Simulation summary

Crystal	System	Theory	Remark	log₁₀(k_TST/s⁻¹) per bond (80 °C, [etchant] = 1 M)
aqueous cleavage of the Ga-O bond of Ga(OH)2(H2O)-OZn(OH)(H2O)2 (a cluster model of an oxide of In, Ga, Zn or Sn, such as IGZO or ITO) by H2O2 (keeping its O-O bond)	3 additional explicit water molecules, 1 M etchant, pathway in which the metal first binds the incoming group	ωB97M-V/C-PCM//B3LYP-D4	this method missed its lab check; the change with temperature is unreliable; the metal has fewer neighbors than in many solids, so may react far more easily than its film; the metal may hold too few waters; ωB97M-V's barriers on metals are below measured ones; forms with a further bridge, which can be much lower, were left out	6.7